Computed values

| formula | case | theory | remark | log10 k_des(200 °C) in s⁻¹ | log10 k_des(300 °C) in s⁻¹ | log10 k_des(400 °C) in s⁻¹ |
|---|---|---|---|---|---|---|
| SiI3N(CH3)2* on Si-terminated Mo3Si(110) | - | detailed balance with unit sticking on rev-vdW-DF2 | this method missed its lab check on binding energies; an adsorbate has partly split | 3.4 | 6.1 | 8.0 |
| CH3NCH2 adsorbed on Si-terminated NiSi2(111) | - | detailed balance with unit sticking on RPBE//rev-vdW-DF2 | the same calculation in rev-vdW-DF2 missed its lab check on binding energies | 11.9 | 12.9 | 13.5 |
| Al/Rh-terminated RhAl(110) surface with adsorbed CpAl(N(CH3)2)2 | - | detailed balance with unit sticking on optB88-vdW//rev-vdW-DF2 | the same calculation in rev-vdW-DF2 missed its lab check on binding energies; some starts fell apart, so it may be short-lived | -6.2 | -1.3 | 2.1 |
| H2 adsorbed on Co(0001) | - | detailed balance with unit sticking on optB88-vdW//rev-vdW-DF2 | the same calculation in rev-vdW-DF2 missed its lab check on binding energies | 12.4 | 12.7 | 12.9 |
| MeCpH adsorbed on Ir(211) | MeCpH: 1-methylcyclopentadiene | detailed balance with unit sticking on r2SCAN+rVV10//rev-vdW-DF2 | the same calculation in rev-vdW-DF2 missed its lab check on binding energies | -21.5 | -14.4 | -9.5 |
| Ru(10-11) with adsorbed CHCCHCCCHCHO | - | detailed balance with unit sticking on RPBE//rev-vdW-DF2 | the same calculation in rev-vdW-DF2 missed its lab check on binding energies | -34.5 | -24.7 | -17.8 |
| Pt(111) with adsorbed CH2CO | - | detailed balance with unit sticking on optB88-vdW//rev-vdW-DF2 | the same calculation in rev-vdW-DF2 missed its lab check on binding energies | -1.2 | 2.0 | 4.2 |
| SiCl2I2 surface species on an WSi2(112) slab (tetragonal, Si-terminated) | - | detailed balance with unit sticking on optB88-vdW//rev-vdW-DF2 | the same calculation in rev-vdW-DF2 missed its lab check on binding energies; an adsorbate has partly split | -2.1 | 1.0 | 3.2 |
| SiBr2Cl2* on Si-terminated Mo5Si3(110) | - | detailed balance with unit sticking on rev-vdW-DF2 | this method missed its lab check on binding energies | 12.6 | 13.2 | 13.7 |
| Mo((CH3)3CN)2(N(CH3)2)2 adsorbed on Mo/N-terminated β-Mo2N(001) | - | detailed balance with unit sticking on rev-vdW-DF2 | this method missed its lab check on binding energies | -33.1 | -23.0 | -15.9 |
| Al(N(CH3)2)2(CH3) adsorbed on Al-terminated Al3Ta(110) | - | detailed balance with unit sticking on r2SCAN+rVV10//rev-vdW-DF2 | the same calculation in rev-vdW-DF2 missed its lab check on binding energies | -11.5 | -5.9 | -2.0 |
| Rh(211) with adsorbed RhCl3 | - | detailed balance with unit sticking on optB88-vdW//rev-vdW-DF2 | the same calculation in rev-vdW-DF2 missed its lab check on binding energies; some starts fell apart, so it may be short-lived | -46.1 | -34.9 | -27.1 |
| atomic Cl adsorbed on Si-terminated C49-TiSi2(021) (axes a < c < b) | - | detailed balance with unit sticking on rev-vdW-DF2 | this method missed its lab check on binding energies | -25.3 | -18.3 | -13.5 |
| Al(C2H5)2Br adsorbed on the Al/Sc-terminated Al3Sc(111) surface | - | detailed balance with unit sticking on RPBE//rev-vdW-DF2 | the same calculation in rev-vdW-DF2 missed its lab check on binding energies; some starts fell apart, so it may be short-lived | 12.3 | 13.1 | 13.7 |
| SiCl2I2 adsorbed on Si-terminated TaSi2(10-12) | - | detailed balance with unit sticking on r2SCAN+rVV10//rev-vdW-DF2 | the same calculation in rev-vdW-DF2 missed its lab check on binding energies | 11.7 | 12.5 | 13.1 |
| AlH2(Me-amd) adsorbed on Al-terminated RuAl(100) | Me-amd: N,N'-dimethylacetamidinate | detailed balance with unit sticking on r2SCAN+rVV10//rev-vdW-DF2 | the same calculation in rev-vdW-DF2 missed its lab check on binding energies | -8.2 | -3.3 | 0.2 |
| CH3CHNC(CH3)NC(CH2)CH3 adsorbed on Ni-terminated δ-Ni2Si(100) (axes b < a < c) | - | detailed balance with unit sticking on rev-vdW-DF2 | this method missed its lab check on binding energies | -11.3 | -5.7 | -1.7 |
| CH3CCH* on Al-terminated Al3Ti(110) | - | detailed balance with unit sticking on r2SCAN+rVV10//rev-vdW-DF2 | the same calculation in rev-vdW-DF2 missed its lab check on binding energies | -5.0 | -1.1 | 1.6 |
| SiHCl3(ads) on TiSi(210) (Si-term., b < c < a) | - | detailed balance with unit sticking on optB88-vdW//rev-vdW-DF2 | the same calculation in rev-vdW-DF2 missed its lab check on binding energies; some starts fell apart, so it may be short-lived | 2.3 | 4.8 | 6.5 |
| AlH2(N(CH3)2) adsorbed on Al-terminated θ-CuAl2(001) | - | detailed balance with unit sticking on rev-vdW-DF2 | this method missed its lab check on binding energies; some starts fell apart, so it may be short-lived | -5.3 | -1.2 | 1.6 |
| SiH3OC(CH3)(CHC(CH3)(O)) adsorbed on Si-terminated CoSi2(111) | - | detailed balance with unit sticking on optB88-vdW//rev-vdW-DF2 | the same calculation in rev-vdW-DF2 missed its lab check on binding energies; a lower, chelated state may have been missed | 5.9 | 8.2 | 9.7 |
| CH3CHNCH3 adsorbed on Si-terminated IrSi(011) (axes b < a < c) | - | detailed balance with unit sticking on RPBE//rev-vdW-DF2 | the same calculation in rev-vdW-DF2 missed its lab check on binding energies | 10.5 | 11.6 | 12.4 |
| AlFI2 adsorbed on Al-terminated γ-TiAl(110) | - | detailed balance with unit sticking on r2SCAN+rVV10//rev-vdW-DF2 | the same calculation in rev-vdW-DF2 missed its lab check on binding energies; some starts fell apart, so it may be short-lived; the slab's lower magnetic state isn't used | -8.9 | -4.3 | -1.1 |
| MoOBr adsorbed on Mo(110) | - | detailed balance with unit sticking on RPBE//rev-vdW-DF2 | the same calculation in rev-vdW-DF2 missed its lab check on binding energies | -29.5 | -21.1 | -15.2 |